Within r²SCAN, CaYIO6 [P-31c] is found to have a calculated energy band gap of 3.48 eV.